Calculated properties

amorphous HfO$_2$ with 6.7 OH per 100 Å² of surface, reaction O-H* + PH2(tBu) → O-PH(tBu)* + H2 (PH2(tBu) = (tert-butyl)phosphine), 1.19 nm² cell, gas at 10 Pa | transition-state theory on r²SCAN+rVV10 (remark: this method missed its lab check on sticking probabilities; one patch of a glass that a learned potential made; other bonds change too; with estimated vibrations) | log10 of the net rate per site in s⁻¹, ignoring competing reactions (150 °C) -15.5 | log10 of the net rate per site in s⁻¹, ignoring competing reactions (250 °C) -12.8 | log10 of the net rate per site in s⁻¹, ignoring competing reactions (350 °C) -10.9 | log10 of the net rate per site in s⁻¹, ignoring competing reactions (450 °C) -9.5
the gas-phase dissociative electron attachment e⁻ + ReO(NMe2) → ReO⁻ + NMe2 | CCSD(T)//ωB97X-D3(BJ) (remark: not checked against measurements; some of this molecule's thresholds have a large triples correction) | thermochemical threshold energy at 0 K 2.36 eV
MgO in Fm$\bar{3}$m, no. 225, point defect H$_\text{O}$, charge +1 | GGA-PBEsol | distance from H to Mg (the 6 nearest Mg) 2.19 Å | stretching force constant between H and Mg (the 6 nearest Mg) -0.2 eV/Å²
gaseous MnOCl, name: chlorooxomanganese | ωB97X-D3(BJ) | harmonic wavenumber (mode 1 of 4 in ascending order) 79 cm-1 | harmonic wavenumber (mode 2 of 4 in ascending order) 108 cm-1 | harmonic wavenumber (mode 3 of 4 in ascending order) 392 cm-1 | harmonic wavenumber (mode 4 of 4 in ascending order) 607 cm-1